Calculated properties

We ran PBEsol on r2SCAN geometries on chromium diffusion via vacancies in Al1 Mo3 in Pm-3n (on the Mo sublattice, in a pair with one Mo vacancy) and found that its magnetic moment of Cr at the transition state is 0 μB.